Calculated properties

[r²SCAN] LaAgAu (P-6m2): occupation n_5d per La atom = 2.2, centre of gravity of the occupied La 5d states with respect to the Fermi energy = -2.40 eV, occupation n_4f per La atom = 0.2, centre of gravity of the occupied La 4f states with respect to the Fermi energy = -2.05 eV, occupation n_4d per Ag atom = 9.8, centre of gravity of the occupied Ag 4d states with respect to the Fermi energy = -5.09 eV
[r²SCAN] SrMg6Zn6 (Immm): small-sphere absorption in water over the 400–700 nm range = 9.6 μm²/μm³, small-sphere absorption in water over the 700–1350 nm range = 2.4 μm²/μm³
[r²SCAN] LaPt2Au3 (P6/mmm): real part of the dielectric constant at a wavelength of 633 nm = -4.6, imaginary relative permittivity (2nk) at 633 nm = 18
[HSE] Ca4Sb3 (Pbam): theoretical min. direct gap = 0.68 eV, theoretical band gap including spin-orbit coupling = 0.60 eV, theoretical smallest direct gap including spin–orbit coupling (SOC) = 0.65 eV
[r²SCAN] YZrPt2 (P2_1/m): bulk elastic modulus = 136 GPa
[r2SCAN+U] GdVO3 (Pc): mean Bader atomic volume of gadolinium = 15.6 Å3, mean Bader atomic volume of vanadium = 7.3 Å3, mean Bader atomic volume of oxygen = 12.4 Å3
[r²SCAN] Ta3GaB2 (P6_3/mmc): average interband ε₂ between 800 and 2500 nm = 29
[r²SCAN] Rb2Mo(IO3)6 (R-3): ⟨μ_spin(Mo)⟩ including induced moments = 2 Bohr magnetons
[r2SCAN+rVV10] Ba(AsF6)2 (P1): effective electron mass at 14° to the a direction = 0.95 mₑ, conduction-band effective mass 32° off the ac-plane normal = 0.97 mₑ, electron effective mass at 40° from c* = 1.0 mₑ
[r²SCAN] strontium metavanadate (SrV2O6) (C222): electron effective mass = 4.10 mₑ
[r²SCAN] LuPb2 (I4/mmm): interband imaginary permittivity ε″ at 0.5 eV = 65, interband imaginary permittivity ε″ at 0.75 eV = 28, interband imaginary permittivity ε″ at 1 eV = 20, interband imaginary permittivity ε″ at 1.25 eV = 26, interband imaginary permittivity ε″ at 1.5 eV = 34, interband imaginary permittivity ε″ at 2 eV = 20
[r²SCAN] Mg4SnBi (C2/m): theoretical band gap = 0.0 eV